{"formula": "Nb₈In", "sg": "No. 69", "xc": "r²SCAN", "cell volume per atom [Å³ per atom]": 18}